compound & symmetry & system & functional & remark & result \\
\hline
NbRh3Ti2 & P4/mmm & - & HSE06 & - & average DOS within approximately ±0.4 eV of the Fermi level 0.698 states/eV per atom \\
FeIr2Ni8 & C2/m & - & HISS & - & average DOS within approximately ±0.4 eV of the Fermi level 0.299 states/eV per atom; near-EF spin polarization -25.95 %; highest spin magnetic moment among all atomic sites 3.495 Bohr magnetons \\
ordered CsFe2Sb0.5P1.5 & Amm2 & - & AM05 & - & average DOS within approximately ±0.4 eV of the Fermi level 0.989 states/eV per atom \\
BaPt3 & C2/m & substitutional calcium on the barium site (CaBa) (20-fold site), 1 of 9 replaced & HSE06 & - & average DOS within approximately ±0.4 eV of the Fermi level 0.438 states/eV per atom \\
C8GdY3 & Immm & - & PBEsol & - & average DOS within approximately ±0.4 eV of the Fermi level 0.289 states/eV per atom; near-EF spin polarization -12.04 %; highest spin magnetic moment among all atomic sites 6.739 Bohr magnetons; energy of mixing ΔE_mix (reference states: YC2 and GdC2, both in space group I4/mmm) -0.040 meV per atom \\
RuB2 & Pmmn & Al substituting for Ru, 1 in 8 & LDA & - & average DOS within approximately ±0.4 eV of the Fermi level 0.277 states/eV per atom \\
Ti2WMoC3 & P1 & Nb substituting for Mo, 1 in 4 & MS0 & - & average DOS within approximately ±0.4 eV of the Fermi level 0.352 states/eV per atom \\
MgO4Ru & P2/c & - & r²SCAN & - & average DOS within approximately ±0.4 eV of the Fermi level 0.614 states/eV per atom \\
MgRh2Ni & I-4m2 & neutral N interstitial, 32-atom cell & HSE03 & doubtful: the average over energy may be far from the value at the Fermi level itself, and can even change the other way & average DOS within approximately ±0.4 eV of the Fermi level 0.742 states/eV per atom \\
AgCoMo6 & Pm-3 & - & HSE06 & - & average DOS within approximately ±0.4 eV of the Fermi level 0.538 states/eV per atom; near-EF spin polarization -0.66 %; highest spin magnetic moment among all atomic sites 2.362 Bohr magnetons \\
IrNbTa2 & P42/mmc & neutral tantalum vacancy defect (VTa), 32-site supercell & PBEsol & - & average DOS within approximately ±0.4 eV of the Fermi level 0.688 states/eV per atom \\
CNb2SSe & P3m1 & substitutional silicon on the carbon site (SiC), 1 of 7 replaced & optB88-vdW & - & average DOS within approximately ±0.4 eV of the Fermi level 0.302 states/eV per atom \\
A15 Mo3Pt & Pm-3n & substitutional iridium on the platinum site (IrPt), 12.5% Ir substitution & r2SCAN+SOC & doubtful & average DOS within approximately ±0.4 eV of the Fermi level 0.991 states/eV per atom \\
NbPd8Ti2 & P-1 & - & PBEsol & - & average DOS within approximately ±0.4 eV of the Fermi level 0.584 states/eV per atom \\
In2Se & P63/mmc & - & r2SCAN+SOC & - & average DOS within approximately ±0.4 eV of the Fermi level 0.275 states/eV per atom \\
GeNbPd & P-62m & neutral germanium antisite on the palladium site (GePd), 27-site supercell & r2SCAN+SOC & - & average DOS within approximately ±0.4 eV of the Fermi level 0.605 states/eV per atom \\
BaLa3Sr4Zn2 & Amm2 & - & r²SCAN & - & average DOS within approximately ±0.4 eV of the Fermi level 1.125 states/eV per atom; energy of mixing ΔE_mix (reference states: Ba2Sr2Zn and La2Sr2Zn, both in space group I4/mmm) 9.412 meV per atom \\
Ta5C2N3 & Cm & neutral Ta vacancy (site 1 of 5), 30-atom cell & vdW-DF3-opt1 & - & average DOS within approximately ±0.4 eV of the Fermi level 0.425 states/eV per atom \\
Rh3Zn & I4/mmm & - & r2SCAN+D3(BJ)-ATM & - & average DOS within approximately ±0.4 eV of the Fermi level 0.801 states/eV per atom \\
CuNbPd6 & P4/mmm & neutral copper antisite on the palladium site (CuPd) (next to 4 Cu and 8 Pd), 32-site supercell & OFR2 & - & average DOS within approximately ±0.4 eV of the Fermi level 0.706 states/eV per atom \\
AlCu5Ni2 & Pbam & neutral copper vacancy defect (VCu) (site 3 of 3), 32-site supercell & HSE06 & - & average DOS within approximately ±0.4 eV of the Fermi level 0.235 states/eV per atom \\
AgHfPt6 & P4/mmm & neutral silver antisite on the platinum site (AgPt) (next to 2 Ag, 2 Hf and 8 Pt), 32-site supercell & LDA & - & average DOS within approximately ±0.4 eV of the Fermi level 0.745 states/eV per atom \\
GePd5Sn & P4/mmm & - & optPBE-vdW & - & average DOS within approximately ±0.4 eV of the Fermi level 0.220 states/eV per atom \\
Y6RhIn2 & P-62m & - & LDA & - & average DOS within approximately ±0.4 eV of the Fermi level 1.364 states/eV per atom \\
D024 Pt3Ti & P63/mmc & substitutional silicon on the platinum site (SiPt) (site 2 of 2), 1 of 24 replaced & LAK & - & average DOS within approximately ±0.4 eV of the Fermi level 0.539 states/eV per atom \\
AsP2Pd3Sr2 & Immm & - & PBEsol & - & average DOS within approximately ±0.4 eV of the Fermi level 0.392 states/eV per atom \\
Ir5Ta3 & Cmmm & neutral iridium vacancy defect (VIr) (site 1 of 3), 32-site supercell & HSE06 & - & average DOS within approximately ±0.4 eV of the Fermi level 0.441 states/eV per atom \\
AuCu7Pt & Imm2 & - & r²SCAN & - & average DOS within approximately ±0.4 eV of the Fermi level 0.293 states/eV per atom; energy of mixing ΔE_mix (reference states: Pt8Au and Cu8Au, both in space group Immm) -73.87 meV per atom \\
AlC2Nb4Sn & P-6m2 & substitutional germanium on the carbon site (GeC), 1 of 8 replaced & PBEsol & - & average DOS within approximately ±0.4 eV of the Fermi level 0.478 states/eV per atom \\
InNi6Sn & P-6m2 & substitutional palladium on the nickel site (PdNi) (site 2 of 2), 1 of 18 replaced & LDA & - & average DOS within approximately ±0.4 eV of the Fermi level 1.094 states/eV per atom \\
Ge2SiTi5 & Fmmm & neutral germanium vacancy defect (VGe), 32-site supercell & HSE03 & - & average DOS within approximately ±0.4 eV of the Fermi level 0.884 states/eV per atom \\
ordered Sn0.25Si0.75 & P3m1 & - & TM & - & average DOS within approximately ±0.4 eV of the Fermi level 0.087 states/eV per atom \\